Computed values

Compound, Space group, Functional, Result, lab value
CoPt, Pmma, r²SCAN, magnetization 1.12 T; Fermi-level spin polarization -61 %, "CoPt (L1_0, P4/mmm): saturation magnetisation = 1.01 T (298 K)"
tetragonal Ni1 Sb2 Sc1, P4/nmm, r²SCAN, plasma frequency ω_p 4.30 eV; root-mean-square Fermi velocity 4.88 ×10⁵ m/s; λ × ρ_0 14.7 ×10⁻¹⁶ Ω m²; smallest principal plasma frequency 2.93 eV; largest intraband plasma frequency 4.84 eV; resistivity–mean free path product along the best axis 11.7 ×10⁻¹⁶ Ω m², -
tetragonal Cu1 F6 In1 Mg1, P42nm, r²SCAN, second-order elastic constant C11 93.3 GPa; second-order elastic constant C12 72.1 GPa; second-order elastic constant C13 74.7 GPa; second-order elastic constant C33 146 GPa; second-order elastic constant C44 20.0 GPa; second-order elastic constant C66 52.6 GPa, -
NaCd2GaF8, Cmmm, r²SCAN, effective mass of electrons 0.51 m_0, -
tetragonal Ag2 Au1 Sc3, P4/mmm, r²SCAN, EFG tensor eigenvalue V_zz for Ag 1.09 ×10²¹ V/m²; η_Q(Ag) 0.00, -
trigonal Cl6 K1 Na1 Nb1, P-31c, HSE06, calculated bandgap energy 1.6 eV, -
monoclinic Ni1 Sn1 Y2, P21/m, r²SCAN, unscreened intraband plasma energy 2.39 eV; lowest principal unscreened plasma frequency 1.28 eV; lowest plasmon energy 13.63 eV; Q_LSP (−ε′/ε″) at 633 nm 0.05; percentage of solar radiation absorbed by an opaque slab 47 %; visible light transmittance of a 10 nm film 30 %, -
trigonal Br6 Ca1 K1 Y1, P-31c, r2SCAN+rVV10 shifted to the HSE06 gap, ordinary index n_o at 589 nm (E ⊥ c) 1.77; n_c(589 nm) 1.76, -
tetragonal Cs2 F5 O1 Tl1 V1, I4mm, r2SCAN+U, absolute value of eQV_zz/h at the oxygen nucleus 1.03 MHz; highest zero-field quadrupole resonance frequency of the O nuclei 0.310 MHz, -
tetragonal Ba2 Mg1 Sn4 Zn3, P-4m2, r²SCAN, absolute value of eQV_zz/h at the magnesium nucleus 4.16 MHz; highest zero-field quadrupole resonance frequency of the Mg nuclei 1.25 MHz, -
monoclinic Ba2 O6 Pd1 Te1, C2/m, r²SCAN, formation enthalpy -1.9 eV/atom, -
orthorhombic C2 Ga1 V4, Cmcm, r²SCAN, hydrostatic bulk modulus 216 GPa, -